DFT results

crystal & symmetry & case & functional & result & measured \\
\hline
Cd$_{4}$HgS$_{5}$ & R3m & - & MACE-MPA-0 (machine-learned potential) & formation energy -0.54 eV/atom & - \\
cubic K3Sb & Fm-3m & - & optB88-vdW & computed smallest direct gap 1.162 eV & band gap 1.4 eV (cubic, p-type photocathode) \\
Ta$_{2}$O$_{5}$ & Cmmm & (100) surface, 3.9 Å film & r2SCAN & electron affinity 3.56 eV & Ta2O5 (phase not stated): electron affinity 3.3 eV \\
TaSi$_{4}$C$_{5}$ & P3m1 & neutral carbon-site vacancy (site 1 of 5), 40-atom cell, from the pure elements & r2SCAN & formation energy 0.85 eV & - \\